Calculated properties

Crystal; Symmetry; Theory; Result
Al₆NiCo₅; Cmmm, orthorhombic; DFT-r2SCAN; "partial DOS of Co 3d states at EF per eV and Co atom 0.31; partial DOS of Ni 3d states at EF per eV and Ni atom 0.20; partial DOS of Al 3p states at EF per eV and Al atom 0.12"
YMgZnAl; F-43m; DFT-r2SCAN; "partial DOS of Y 4d states at EF per eV and Y atom 0.43; partial DOS of Zn 3d states at EF per eV and Zn atom 0.005; partial DOS of Al 3p states at EF per eV and Al atom 0.18"
vanadium diphosphide; C2/m, monoclinic; DFT-r2SCAN; "partial DOS of V 3d states at EF per eV and V atom 0.24; partial DOS of P 3p states at EF per eV and P atom 0.033"
Au₆TiHf; C2/m, monoclinic; DFT-r2SCAN; "partial DOS of Hf 5d states at EF per eV and Hf atom 0.84; partial DOS of Ti 3d states at EF per eV and Ti atom 1.33; partial DOS of Au 5d states at EF per eV and Au atom 0.083"
In₂Ag₅; Cccm, orthorhombic; DFT-r2SCAN; "partial DOS of Ag 4d states at EF per eV and Ag atom 0.049; partial DOS of In 5s states at EF per eV and In atom 0.11; partial DOS of In 5p states at EF per eV and In atom 0.55"
Be₃Pt₄Ta; P4/mmm, tetragonal; DFT-r2SCAN; "partial DOS of Ta 5d states at EF per eV and Ta atom 0.82; partial DOS of Pt 5d states at EF per eV and Pt atom 0.24"
V4W3Ru; Pmmm; DFT-r2SCAN; "partial DOS of V 3d states at EF per eV and V atom 0.40; partial DOS of W 5d states at EF per eV and W atom 0.30; partial DOS of Ru 4d states at EF per eV and Ru atom 0.25"
InSn2Bi; I4/mmm; r2SCAN+rVV10; "partial DOS of In 5s states at EF per eV and In atom 0.097; partial DOS of In 5p states at EF per eV and In atom 0.36; partial DOS of Sn 5s states at EF per eV and Sn atom 0.088; partial DOS of Sn 5p states at EF per eV and Sn atom 0.50; partial DOS of Bi 6s states at EF per eV and Bi atom 0.037; partial DOS of Bi 6p states at EF per eV and Bi atom 0.66"
Sc2Pd3Si5; Ibam; DFT-r2SCAN; "partial DOS of Sc 3d states at EF per eV and Sc atom 0.54; partial DOS of Pd 4d states at EF per eV and Pd atom 0.14; partial DOS of Si 3p states at EF per eV and Si atom 0.20"
HfZr3Ge2; Fmm2; DFT-r2SCAN; "partial DOS of Hf 5d states at EF per eV and Hf atom 0.58; partial DOS of Zr 4d states at EF per eV and Zr atom 0.57; partial DOS of Ge 4s states at EF per eV and Ge atom 0.010; partial DOS of Ge 4p states at EF per eV and Ge atom 0.099"
AgPdMgLa; R3m, rhombohedral; DFT-r2SCAN; "partial DOS of La 5d states at EF per eV and La atom 1.04; partial DOS of La 4f states at EF per eV and La atom 0.10; partial DOS of Pd 4d states at EF per eV and Pd atom 0.12; partial DOS of Ag 4d states at EF per eV and Ag atom 0.034"
CeMg2Ag4; I4/mmm; DFT-r2SCAN; "partial DOS of Ce 5d states at EF per eV and Ce atom 1.33; partial DOS of Ce 4f states at EF per eV and Ce atom 0.51; partial DOS of Ag 4d states at EF per eV and Ag atom 0.038"
quadruple perovskite Mn₇BiO₁₂; C2/m, monoclinic; r2SCAN+U; "partial DOS of Bi 6s states at EF per eV and Bi atom 0.001; partial DOS of Bi 6p states at EF per eV and Bi atom 0.006; partial DOS of Mn 3d states at EF per eV and Mn atom 0.20; partial DOS of O 2p states at EF per eV and O atom 0.091"
Ga₄AuRh₃La₂; P4̄m2, tetragonal; DFT-r2SCAN; "partial DOS of La 5d states at EF per eV and La atom 0.95; partial DOS of La 4f states at EF per eV and La atom 0.12; partial DOS of Rh 4d states at EF per eV and Rh atom 0.81; partial DOS of Au 5d states at EF per eV and Au atom 0.26; partial DOS of Ga 4s states at EF per eV and Ga atom 0.061; partial DOS of Ga 4p states at EF per eV and Ga atom 0.62"
Cr23C6-type Fe₂₃B₆; -; DFT-r2SCAN; "partial DOS of Fe 3d states at EF per eV and Fe atom 0.52; partial DOS of B 2p states at EF per eV and B atom 0.21"
PtPd₆Ti; P4/mmm, tetragonal; DFT-r2SCAN; "partial DOS of Ti 3d states at EF per eV and Ti atom 0.67; partial DOS of Pd 4d states at EF per eV and Pd atom 0.80; partial DOS of Pt 5d states at EF per eV and Pt atom 1.31"
V₂CsI₈; P1̄, triclinic; r2SCAN+U+rVV10; "partial DOS of V 3d states at EF per eV and V atom 1.33; partial DOS of I 5p states at EF per eV and I atom 0.45"
Mn3Rh4Ge; I4/mmm; DFT-r2SCAN; "partial DOS of Mn 3d states at EF per eV and Mn atom 0.50; partial DOS of Rh 4d states at EF per eV and Rh atom 0.53; partial DOS of Ge 4s states at EF per eV and Ge atom 0.024; partial DOS of Ge 4p states at EF per eV and Ge atom 0.12"
Al₂Sr₃Ge₂; C2/m, monoclinic; DFT-r2SCAN; "partial DOS of Sr 4d states at EF per eV and Sr atom 0.32; partial DOS of Al 3p states at EF per eV and Al atom 0.36; partial DOS of Ge 4s states at EF per eV and Ge atom 0.019; partial DOS of Ge 4p states at EF per eV and Ge atom 0.34"
Ag₃LaSr₂; Cmmm, orthorhombic; DFT-r2SCAN; "partial DOS of Sr 4d states at EF per eV and Sr atom 0.75; partial DOS of La 5d states at EF per eV and La atom 1.33; partial DOS of La 4f states at EF per eV and La atom 0.14; partial DOS of Ag 4d states at EF per eV and Ag atom 0.049"
Sc6Ni2In; Immm; DFT-r2SCAN; "partial DOS of Sc 3d states at EF per eV and Sc atom 1.01; partial DOS of Ni 3d states at EF per eV and Ni atom 0.33; partial DOS of In 5s states at EF per eV and In atom 0.012; partial DOS of In 5p states at EF per eV and In atom 0.20"
Hf2N; R-3m; DFT-r2SCAN; "partial DOS of Hf 5d states at EF per eV and Hf atom 0.57; partial DOS of N 2p states at EF per eV and N atom 0.10"
Pt₅LaSb; R3̄, rhombohedral; DFT-r2SCAN; "partial DOS of La 5d states at EF per eV and La atom 0.15; partial DOS of La 4f states at EF per eV and La atom 0.045; partial DOS of Pt 5d states at EF per eV and Pt atom 0.41; partial DOS of Sb 5s states at EF per eV and Sb atom 0.028; partial DOS of Sb 5p states at EF per eV and Sb atom 0.29"
YScHf2N4; Imma; DFT-r2SCAN; "partial DOS of Y 4d states at EF per eV and Y atom 0.28; partial DOS of Sc 3d states at EF per eV and Sc atom 0.36; partial DOS of Hf 5d states at EF per eV and Hf atom 0.36; partial DOS of N 2p states at EF per eV and N atom 0.074"
Zn₂Cu₇Mg₃; R3̄m, rhombohedral; DFT-r2SCAN; "partial DOS of Cu 3d states at EF per eV and Cu atom 0.10; partial DOS of Zn 3d states at EF per eV and Zn atom 0.008"
Ga₂CuHf₂; C2/m, monoclinic; DFT-r2SCAN; "partial DOS of Hf 5d states at EF per eV and Hf atom 0.59; partial DOS of Cu 3d states at EF per eV and Cu atom 0.099; partial DOS of Ga 4s states at EF per eV and Ga atom 0.011; partial DOS of Ga 4p states at EF per eV and Ga atom 0.15"
Co₄Hf₄Si₇; I4/mmm, tetragonal; DFT-r2SCAN; "partial DOS of Hf 5d states at EF per eV and Hf atom 0.46; partial DOS of Co 3d states at EF per eV and Co atom 0.53; partial DOS of Si 3p states at EF per eV and Si atom 0.12"
RhPtTe₃; R3̄m, rhombohedral; r2SCAN+rVV10; "partial DOS of Pt 5d states at EF per eV and Pt atom 0.23; partial DOS of Rh 4d states at EF per eV and Rh atom 0.39; partial DOS of Te 5s states at EF per eV and Te atom 0.019; partial DOS of Te 5p states at EF per eV and Te atom 0.58"
Ba3SrIr2O9; P-3m1; DFT-r2SCAN; "partial DOS of Ba 5d states at EF per eV and Ba atom 0.028; partial DOS of Sr 4d states at EF per eV and Sr atom 0.023; partial DOS of Ir 5d states at EF per eV and Ir atom 0.62; partial DOS of O 2p states at EF per eV and O atom 0.11"
Pd₃IrMg₄; P4/mmm, tetragonal; DFT-r2SCAN; "partial DOS of Ir 5d states at EF per eV and Ir atom 0.26; partial DOS of Pd 4d states at EF per eV and Pd atom 0.14"
Y2Ag3; I4/mmm; DFT-r2SCAN; "partial DOS of Y 4d states at EF per eV and Y atom 0.98; partial DOS of Ag 4d states at EF per eV and Ag atom 0.049"
TaTiGeC; P6̄m2, hexagonal; DFT-r2SCAN; "partial DOS of Ti 3d states at EF per eV and Ti atom 0.87; partial DOS of Ta 5d states at EF per eV and Ta atom 0.82; partial DOS of Ge 4s states at EF per eV and Ge atom 0.033; partial DOS of Ge 4p states at EF per eV and Ge atom 0.30; partial DOS of C 2p states at EF per eV and C atom 0.075"